formula; symmetry; theory; magnetic moment per atom [μB per atom]
La₅Ge₃; P6₃/mcm, no. 193; optB88-vdW; 0.0